DFT results

[r²SCAN molecular dynamics] AlN(10-10) surface without adsorbates, recoil ejection of N from the surface, 12.51 eV N recoil perpendicular to and away from the surface, site 0.84 Å below the outermost atom, 4 N–Al surface bonds, cell area 0.93 nm², 0 K, one run: pull-back force on N at 43.17 fs = 1.03 eV/Å, pull-back force on N at 56.76 fs = 0.75 eV/Å, pull-back force on N at 72.92 fs = 0.44 eV/Å
[r²SCAN molecular dynamics] bare TiN(100), recoil ejection of N from the surface, kick along the outward normal to the N atom, which has 5 N-Ti bonds to the surface and is outermost, 0.71 nm² cell at 0 K, one trajectory after a recoil of 9.635 eV: pull-back force on N at 62.61 fs = 0.28 eV/Å